Simulation summary

formula & space group & case & method & remark & result & experiment \\
\hline
(100) CNTi$_{2}$V$_{2}$ surface & C2/m & 10.2 Å film & DFT-PBEsol & - & calculated band gap 0.0 eV & - \\
(001) beta-beryllium monoxide surface & - & 9.4 Å film & RPBE+D3 & - & calculated smallest direct gap 6.010 eV & bulk BeO (P63mc): band gap 10.5 eV \\
Au$_{2}$Na & Fd-3m & $\mathrm{As_{Na}}$ center, 1 in 8 & PBE+D3(BJ) & doubtful: the cell isn't fully relaxed & substitution energy 1.9 eV & - \\
(001) delta-hafnium(III) nitride surface & - & 13.5 Å film & DFT-PBEsol & - & work function 2.4 eV & HfN (Fm-3m): work function 3.7 eV \\
monoclinic HfO2 & P21/c & - & MACE-MPA-0+D3(BJ) (machine-learned potential) & - & energy of formation -3.8 eV/atom & formation enthalpy -1113 kJ/mol, or -3.845 eV/atom (monoclinic, 298 K) \\
Si2GeSn & R3m & (11-20) surface, 4.1 Å film, hydrogen-capped & DFT (LDA) & - & ionization energy 5.1 eV & - \\
Hf2S & P63/mmc & (10-10) surface, 5.8 Å film & DFT-PBEsol & - & calculated band gap 0.0 eV & - \\
delta-Al$_{3}$Ni$_{2}$ & P-3m1 & $\mathrm{v_{Ni}}$ (q = 0) center, 30-atom cell, Ni-rich & SCAN & doubtful: it includes the strain energy of another functional's geometry & defect formation energy 2.4 eV & - \\
(010) zinc tungsten oxide surface & P2/c & 5.8 Å film & HSE06@PBE & - & calculated smallest direct gap 5.267 eV & - \\
luzonite AlGa3As4 & P-43m & - & DFT-PBEsol & - & shear modulus (Hill average) 41.98 GPa; Young's modulus (Hill average) 105.0 GPa; energy of mixing from GaAs and AlAs in the F-43m structure 3.279 meV/atom; Poisson's ratio (Hill average) 0.251; Vickers hardness (empirical estimate) 6.339 GPa; longitudinal speed of sound in a polycrystal 5.080 km/s & - \\
(110) hafnium titanate surface & C2/m & 7.2 Å film & MACE-MPA-0 (machine-learned potential) & - & surface energy 0.5 J/m2 & - \\
(010) hafnium(IV) silicate surface & Cmmm & 16.4 Å film & DFT-r2SCAN & - & ionization energy 7.3 eV & - \\
MoSSe$_{4}$Te$_{3}$W$_{3}$ & Pm & - & r2SCAN+rVV10 & doubtful: it includes the strain energy of another functional's geometry & energy of mixing from W3MoSe4Te4 and W3MoSe4S4 in the Pm structure 15.55 meV/atom & - \\
C$_{2}$SiTi & P3m1 & - & DFT-HSE06 & - & calculated smallest direct gap 2.246 eV & - \\
Fe$_{2}$MnNi$_{5}$Pd$_{4}$ & Pmm2 & $\mathrm{Co_{Ni}}$ center (next to 4 Fe, 4 Ni and 4 Pd), 20% Co & rev-vdW-DF2 & - & density of states within about 0.4 eV of the Fermi level 0.870 states/eV per atom; spin polarisation near the Fermi level -41.03 %; net spin moment of the cell 14.94 μB; largest spin moment on one atom 3.445 μB & - \\
Bi$_{5}$SbSe$_{6}$Te$_{3}$ & - & 2D sheet & DFT-r2SCAN & doubtful & ionization energy 5.6 eV & - \\
Ga$_{3}$InO$_{6}$ & R3 & $\mathrm{Al_{Ga}}$ center (site 3 of 3), 1 in 12 & SevenNet-0 (machine-learned potential) & - & substitution energy -2.8 eV & - \\
Bi$_{2}$GeSb$_{2}$SnTe$_{8}$ & - & 2D sheet & DFT-PBEsol & doubtful & ionization energy 4.9 eV & - \\
Sb4SeS3Te2 & Pm & - & PET-MAD-S 1.6+D3(BJ) (machine-learned potential) & - & energy of formation -0.2 eV/atom & - \\
Si7C4Ge3 & R3m & - & TPSS & - & density of states within about 0.4 eV of the Fermi level 0.226 states/eV per atom & - \\
silver monoiodide & I4/mmm & $\mathrm{Se_{I}}$ center, under -0.8% of biaxial strain in the (001) plane, 1 in 16 & DFT-PBE & doubtful: it includes the strain energy of another functional's geometry & substitution energy 0.9 eV & - \\
(110) MoSi$_{4}$Ti surface & F222 & 4.0 Å film & DFT-PBE & doubtful: it includes the strain energy of another functional's geometry & surface energy 1.9 J/m2 & - \\
B$_{6}$CsH$_{6}$K & F-43m & - & PBE+D3(BJ) & - & mean electron mass 0.87 m_e & - \\
Ge$_{5}$N$_{8}$Si & Pm & $\mathrm{v_{Ge}}$ (q = 0) center (site 4 of 5), 28-atom cell, from the pure elements & DFT-r2SCAN & doubtful: it includes the strain energy of another functional's geometry & defect formation energy 9.3 eV & - \\
Ga2Al2SnO8 & C2/m & neutral Ga vacancy, 39-atom cell, from the pure elements & MACE-MPA-0 (machine-learned potential) & - & defect formation energy 9.9 eV & - \\
Cu$_{3}$Ni$_{3}$Sn$_{2}$ & Pmm2 & - & DFT-PBEsol & - & density of states within about 0.4 eV of the Fermi level 0.523 states/eV per atom & - \\
Bi$_{8}$O$_{8}$SeTe$_{3}$ & C2/m & - & SevenNet-l3i5 (machine-learned potential) & - & energy of formation -0.9 eV/atom & - \\
Fe$_{6}$Ge$_{2}$LiSi$_{2}$ & R3m & - & PW91 & - & density of states within about 0.4 eV of the Fermi level 0.755 states/eV per atom; spin polarisation near the Fermi level -57.27 %; largest spin moment on one atom 1.560 μB & - \\
(100) carborundum surface & Ama2 & 4.3 Å film & AM05 & - & work function 4.7 eV & SiC (phase not stated): work function 4.4 eV \\
(110) Mo$_{2}$Ta surface & Fmmm & 5.3 Å film & EAM (force field) & - & surface energy 2.5 J/m2 & - \\
(110) rock-salt lithium hydride surface & - & 14.1 Å film & DFT-HSE06 & - & calculated smallest direct gap 4.016 eV & - \\
Al3GaP2As2 & Pm & - & DFT (LDA) & - & volume 21 Å³/atom & - \\